Compound & Space group & Theory & Result \\
\hline
Fe2(SeO4)3 & P21/c & r2SCAN+U & minimum selenium–oxygen bond distance d$_{min}$ 1.63 Å; minimum iron–oxygen bond distance d$_{min}$ 1.97 Å \\
Ba1 Mo1 Np1 O6 & P312 & r2SCAN shifted to the HSE06 gap & calculated offset of the absorption onset above the band gap 0.02 eV; direct optical absorption onset E$_{onset}$ at 10 μm⁻¹ 2.43 eV; coefficient of direct absorption for 589 nm light 0.00 per μm; ideal solar cell efficiency for a 0.5 μm thick absorber with direct absorption only 12.3 % \\
S2 Se1 Tl1 U1 & Pmmn & r2SCAN+rVV10 & heat of formation -1.17 eV per atom \\
V8Mo3 & C2/m & r2SCAN meta-GGA & reflectivity for light of wavelength 450 nm 55 %; reflectivity for light of wavelength 550 nm 59 %; reflectivity for light of wavelength 633 nm 60 %; reflectivity for light of wavelength 650 nm 60 % \\
La5NiPb3 & P63/mcm & r2SCAN meta-GGA & net magnetic moment μ 0.08 μB/atom \\
Co1 Fe4 Ga2 & R-3m & r2SCAN meta-GGA & C11 273 GPa; C12 107 GPa; C13 62.0 GPa; C33 318 GPa; C44 50.2 GPa; C14 34.8 GPa \\
Au1 Ir3 La8 Te4 & R-3m & r2SCAN+rVV10 & mean atomic volume 30.5 Å³ per atom \\
Br6 Ca2 Mg1 & C2/m & r2SCAN+rVV10 & minimum magnesium–bromine bond distance d$_{min}$ 2.67 Å; minimum calcium–bromine bond distance d$_{min}$ 2.87 Å \\
Cd2 Co1 F8 Sr1 & P2/m & r2SCAN+U & net magnetic moment μ 0.00 μB/atom \\
La5SnSb4 & I4/m & r2SCAN+rVV10 & real permittivity ε′ at 633 nm 5.9; imaginary permittivity ε″ at 633 nm 8.5 \\
rock-salt neptunium monotelluride & - & r2SCAN+rVV10 & occupied Te 5p band centre relative to E$_{F}$ -4.13 eV \\
Ni5Ga2Sb & I4/mmm & r2SCAN meta-GGA & nickel 3d density of states at the Fermi energy per eV per nickel atom 0.53; gallium 4s density of states at the Fermi energy per eV per gallium atom 0.028; gallium 4p density of states at the Fermi energy per eV per gallium atom 0.21; antimony 5s density of states at the Fermi energy per eV per antimony atom 0.038; antimony 5p density of states at the Fermi energy per eV per antimony atom 0.35 \\